DFT results

| Compound | Symmetry | Case | Functional | Remark | Result |
|---|---|---|---|---|---|
| the gas-phase dissociation CO(OH)2⁺ → HOCO2⁺ (rearranged) + H | - | parent molecule: carbonic acid | ωB97M-V//ωB97X-D3(BJ) | not checked against measurements; a structure keeps a stray imaginary mode | D(0 K) 4.94 eV |
| HI adsorbed on Si-terminated hexagonal MoSi2(10-11) | - | - | detailed balance with unit sticking on r2SCAN+rVV10//rev-vdW-DF2 | the same calculation in rev-vdW-DF2 missed its lab check on binding energies; some starts fell apart, so it may be short-lived | log10(k<sub>des</sub>/s⁻¹) at 200 °C 11.5; log10(k<sub>des</sub>/s⁻¹) at 300 °C 12.0; log10(k<sub>des</sub>/s⁻¹) at 400 °C 12.3 |
| bare cubic TaN(100), distorted | - | surface Ta atom (bonded to 5 N, and to As of the adsorbate; 0.6 Å below the adsorbate-free surface's top heavy atom; one of 2 alike) beside reacted AsH3 (split into AsH2 (on Ta) and H (on Ta)), coverage 0.65 per nm² | PBEsol ΔSCF on r2SCAN+rVV10 geometries | its lab check passed, but had no case like this; the thin slab distorts; the surface is metastable, as it has a lower form; the slab is probably too thin, so it may be 0.4 eV off; other products may be lower | Ta 4f7/2 CLS relative to the substrate component -0.33 eV |
| In-Ga-Zn oxide (amorphous, 2:1:2 metal atomic ratio) | - | O atom (bonded to 2 In, 1 Ga and 1 Zn; 3.57 Å from the defect) at interstitial H (charge +1; as a hydroxyl; nearest metals Zn at 2.4 Å, In at 2.5 Å, Ga at 2.5 Å, Ga at 2.5 Å and Zn at 2.6 Å) | LAK on r2SCAN geometries | such values missed their lab check; a learned potential made the glass; the sign means little, as η is near 1 | ¹⁷O quadrupole coupling C_Q (eQV_zz/h) 2.12 MHz |
| am-Al<sub>2</sub>O<sub>3</sub> with a surface F concentration of 7.2 at./nm² | - | F atom (bonded to Si, and to Al of the surface; F-Si 1.81 Å, F-surface Al 1.76 Å; one of 2 alike) of intact adsorbed SiF4, surface concentration Γ = 0.90 nm⁻² | r2SCAN ΔSCF on r2SCAN+rVV10 geometries | its lab check passed, but had no case like this; one small patch, and a learned potential made the glass; the surface is metastable, as it has a lower form; at best metastable, as a reacted form is lower; a bond of the surface opens | F 1s XPS binding energy referred to the vacuum level of the surface before adsorption and calibrated to a single measured peak 694.12 eV |
| gaseous Rh(N2)⁺ | - | triplet, cation of: (dinitrogen)rhodium | ωB97X-D3(BJ) | - | zero-point vibrational energy 0.198 eV |
| HfZrO4 | P-1 | Ge on Zr's site, an ordered alloy | HSE | the host's gap may be too narrow | (0/2-) level relative to the valence band maximum 3.81 eV; (0/2-) level's depth below the conduction band minimum 1.64 eV |
| H<sub>2</sub>S on bare CoSi<sub>2</sub>(111) terminated by a Si-Co-Si trilayer | - | coverage 0.91 per nm², reacted: split into SH (on Co and Si) and H (on Co), 1 S-H bond opened | vdW-DF2 | not checked against measurements; other products may be lower | E<sub>ads</sub> for reactive adsorption from the gas phase (negative if exothermic) -0.95 eV |
| α-quartz SiO<sub>2</sub> | No. 154 | Pt atom occupying a Si lattice site, charge +1, spin 1/2, about C2 symmetry, nucleus: O with 1 Si at 1.68 Å and 1 Pt at 1.88 Å, 1.88 Å from the atom with the most spin, mean of 2 alike | HSE | the ground state is unsure | ¹⁷O isotropic hyperfine coupling constant -6.20 MHz; ¹⁷O axial hyperfine parameter b with A∥ = a + 2b -40.5 MHz; quadrupolar coupling constant χ of oxygen-17 -10.6 MHz; EFG asymmetry parameter η 0.48; ∫(ρ↑ − ρ↓) dV over the atom's Voronoi cell 0.207 electrons; PAW-sphere s spin population of the atom 0.002 electrons |
| removal of one neutral fluorine atom from SiF<sub>3</sub>Cl⁺ in vacuum to leave SiF<sub>2</sub>Cl⁺ | - | - | ωB97M-V//ωB97X-D3(BJ) | not checked against measurements | D(0 K) 2.78 eV |
| the reaction Al(CH3)3Cl* → Al(CH3)3* + Cl* on Al/Ir-terminated IrAl(110) | - | - | RPBE//rev-vdW-DF2 | further bonds break past the saddle | E<sub>TS</sub> − E<sub>IS</sub>, with the adsorbed reactant as initial state 0.18 eV |
| Si<sub>0.5</sub>Ge<sub>0.5</sub>(100) with every Si–Ge dimer saturated by OH (on Si) and H (on Ge), adjacent dimers in a row oppositely oriented | - | C atom (in C5H8O2; bonded to 3 H and C; one of 2 alike) of reacted acetylacetone (enol) (inserted into a surface Ge-Si bond), surface concentration Γ = 0.82 nm⁻² | HSE06 ΔSCF on r2SCAN+rVV10 geometries | not checked against measurements; one random arrangement of the alloy; other products may be lower | ΔBE(C 1s) vs. C bonded to 3 H and C in Hacac(g) (heavy neighbor at 1.50 Å) -2.07 eV |
| gaseous CdS | - | name: cadmium monosulfide | ωB97M-V//ωB97X-D3(BJ) | - | Cd 5s AO contribution to the excess-electron MO (optimized anion) 40 %; S 3p AO contribution to the excess-electron MO (optimized anion) 40 %; contribution from outside the free atoms' occupied shells to the extra electron's orbital in the optimised anion 18 %; RMS radius of the excess-electron orbital in the relaxed anion 2.4 Å |
| In<sub>2</sub>O<sub>3</sub> with an amorphous structure | - | O atom (of a hydroxyl; neighbours In at 2.10 Å (which has 4 O), In at 2.13 Å (5 O); H at 0.983 Å; 0.98 Å from the defect) at interstitial H (charge +1; as a hydroxyl; nearest metals In at 2.7 Å, In at 2.8 Å, In at 3.1 Å, In at 3.2 Å and In at 3.2 Å) | r²SCAN | not checked against measurements; a learned potential made the glass; includes a lasting rearrangement of the glass; without the cell's charged background, about 0.2 eV higher per unit of positive charge; with the core hole its sign may differ | initial-state O 1s core-level binding energy shift relative to the O average in the defect-free film 1.12 eV; O 1s binding energy shift without final-state effects, relative to the same atom in the absence of the defect 1.13 eV |
| dissociative ionization of gas-phase CI<sub>2</sub> by electron impact to give CI⁺ + I + 2e⁻ | - | - | PBE0-D3(BJ)//ωB97X-D3(BJ) | - | thermochemical threshold at 0 K 10.88 eV |
| gas-phase dissociation BMeF2⁺ → BMeF⁺ + F | - | - | ωB97M-V//ωB97X-D3(BJ) | not checked against measurements; a structure keeps a stray imaginary mode | D(0 K) 2.47 eV |
| HfO<sub>2</sub> (Pca2₁) doped with Te at 3.12% of the cation sublattice | - | fully relaxed, single Hf<sub>31</sub>TeO<sub>64</sub> SQS | DFT-LDA | not checked against measurements | mean electronic dielectric constant 5.25 |
| rutile TiO2 | P42/mnm | Se on O's site | r2SCAN with HSE06 band edges | a further charge may be stable | highest stable charge state 6 e; lowest thermodynamically stable charge state 0.00 e |
| Cu | No. 225 | germanium on the copper sublattice at the γ<sub>us</sub> configuration for (110) slip by 1/2[1-10] | PBEsol on r2SCAN geometries | not checked against measurements | segregation energy at the site closest to the fault plane (negative = bound) -0.241 eV |
| amorphous InGaZnO4 (cooled at 270 K/ps) | - | In atom (bonded to 5 O; to 6 O without the defect; 2.65 Å from the defect) at an O vacancy holding one H (charge -1; as H on metal; the missing O was bonded to 2 In and 2 Zn; nearest metals Zn at 1.7 Å, Zn at 1.9 Å, In at 2.7 Å, In at 2.7 Å and Ga at 3.2 Å) | HSE06 on r2SCAN geometries | such values missed their lab check, which had only other elements; a learned potential made the glass; metals trap two of the electrons, and in HSE06 such forms are almost never as stable as charge +1; includes a lasting rearrangement of the glass | QCC C_Q for In-115 355 MHz |
| (0001)-oriented wurtzite ZnO between shorted (111)-oriented palladium electrodes | - | 8 cation layers, mismatch taken up by straining the fcc Pd, abrupt interfaces, no domain walls, layers counted from the electrode the polarization points away from | r2SCAN+rVV10 | not checked against measurements | Fermi-level density of states of cation layer 7 0.013 per eV per cation; Fermi-level density of states of cation layer 8 0.045 per eV per cation |
| single Ag atom on free-standing pristine h-BN monolayer | - | - | RPBE on r2SCAN+rVV10 geometries | not checked against measurements | barrier to cross the sheet from its landing position 8.45 eV |
| the aqueous cleavage of the Si-H bond of Si(OH)F2-H by HF2⁻ | - | 3 further explicit waters, etchant at 1 mol/L, associative path | ωB97M-V/C-PCM//B3LYP-D4 | this method missed its lab check; the change with temperature is unreliable | log10 of the per-bond transition state theory rate in s⁻¹ at 80 °C in 1 M etchant 4.2 |
| pristine platinum (111) surface | - | one impact of a neutral 6.8 eV Xe atom, angle to normal: 45°, impact parameters: 1.59 Å and 1.69 Å (two top-layer Pt atoms), slab temperature: 0 K | r2SCAN molecular dynamics | one trajectory, not a mean | maximum penetration depth of Xe below the topmost surface atom (negative if above it) -1.82 Å; shortest distance reached between the projectile and any platinum atom 2.24 Å; energy of the most energetic Pt recoil in the target 1.06 eV |
| S at an Al site of the [001] Σ5 (310) symmetric tilt grain boundary in θ-CuAl<sub>2</sub> | - | area per solute atom of 0.91 nm² | GGA-PBEsol | not checked against measurements | effect of solute on work of separation, per solute atom, Rice-Wang (positive = cohesion-enhancing, negative = embrittling), without solute rearrangement to other surface sites -0.40 eV |
| amorphous-phase Zr<sub>2</sub>Al<sub>2</sub>O<sub>7</sub> | - | reaction Al-O + HF → Al-F + H-O of one molecule with one Al-O bond, at one 1.74 Å bond picked for a low transition state, with the attacked Al bonded to 4 O, and the leaving O to 2 Al and 1 Zr at angles of 115° and 129° to the bond, before the molecule comes | r2SCAN+rVV10 | a learned potential made the glass | q<sub>Bader</sub>(attacked Al) 2.48 e; net Bader charge on the departing O -1.58 e |
| dissociation of cyclo[C(CH<sub>2</sub>CH<sub>3</sub>)(SiH<sub>2</sub>)CHCHCHCH]* into cyclo[C(CH<sub>2</sub>CH<sub>3</sub>)(SiH)CHCHCHCH]* and H* on the Ru/Si-terminated (110) slab of CsCl-type RuSi | - | - | rev-vdW-DF2 | - | transition-state Si–H bond length for the bond being broken 3.40 Å; imaginary frequency of the transition state (magnitude, rigid slab) 489 1/cm; transition-state net Bader charge of the adsorbate -0.14 e; ZPE correction to the forward barrier -0.09 eV |
| the gas-phase reaction Te(NEt2)2 + NH3 → Te(NH2)(NEt2) + HNEt2 | - | - | transition-state theory on r2SCAN-D4//PBE0-D3(BJ) | not checked against measurements; the barrier from the reactants' complex may be much higher | decadic logarithm of the rate per molecule (s⁻¹) at T = 200 °C with 100 Pa of the co-reactant -4.2; decadic logarithm of the rate per molecule (s⁻¹) at T = 300 °C with 100 Pa of the co-reactant -3.1; decadic logarithm of the rate per molecule (s⁻¹) at T = 400 °C with 100 Pa of the co-reactant -2.2 |
| gas-phase dissociative ionization e⁻ + AlMe(O2CH) → AlMe⁺ + O2CH + 2 e⁻ | - | - | PBE0-D3(BJ)//ωB97X-D3(BJ) | not checked against measurements | thermochemical threshold at 0 K 11.82 eV |
| a-Ta<sub>2</sub>O<sub>5</sub> with a surface OH coverage of 4.7 per nm² | - | dimethylbis(methylcyclopentadienyl)hafnium adsorbed, surface cell area 1.27 nm², p = 10 Pa | transition-state theory on ωB97M-V//r2SCAN+rVV10 | not checked against measurements; one patch of a glass that a learned potential made; the slab has a lower form | log10 θ<sub>mol</sub>,eq (fractional, non-reactive) at 250 °C -0.8 |
| β-Si3N4(0001) with 6.0 OH and 6.0 NH per nm² | - | reaction O-H* + Hf(MeCp)2Me(OMe) → O-Hf(MeCp)2(OMe)* + CH4 (Hf(MeCp)2Me(OMe) = methoxo(methyl)bis(methylcyclopentadienyl)hafnium), 1.50 nm² cell, gas at 10 Pa | transition-state theory on r2SCAN+rVV10 | not checked against measurements; the slab has a lower form; with estimated vibrations | Arrhenius activation energy for desorption of the gaseous product at 250 °C 0.13 eV; log10 of the prefactor of desorption of the gaseous product in s⁻¹ at 250 °C 12.5; log10 of the rate coefficient for desorption of the gaseous product in s⁻¹ at 250 °C 11.3 |
| PtAl | P213 | interstitial Cl | r²SCAN | not checked against measurements; a host atom left its site as it relaxed; may not be converged with the cell's size | ΔE<sub>f</sub> relative to the most stable Cl site (Pt-rich limit set by E<sub>f</sub> = 0 for a native defect) 3.05 eV; ΔE<sub>f</sub> relative to the most stable Cl site (Al-rich limit set by E<sub>f</sub> = 0 for a native defect) 4.07 eV; formation energy relative to the most stable Cl site, at the midpoint of the chemical potential range 3.08 eV |